Calculated properties

4H-carborundum, Ga_Si-Cᵢ complex, 4H polytype, charge -1, on the Si site with 4 C at 1.88 to 1.89 Å and the C site with 4 Si at 1.88 to 1.90 Å by r2SCAN meta-GGA (remark: such values missed their lab check) => initial-state C 1s binding-energy shift from the perfect crystal (one atom 3.6 Å from the defect's centre) -0.60 eV, initial-state C 1s binding-energy shift from the perfect crystal (one atom 3.7 Å from the defect's centre) -0.60 eV, initial-state C 1s binding-energy shift from the perfect crystal (one atom 3.9 Å from the defect's centre, the lower in value of 2 sorts there) -0.60 eV, initial-state C 1s binding-energy shift from the perfect crystal (one atom 3.9 Å from the defect's centre, the higher in value of 2 sorts there) -0.18 eV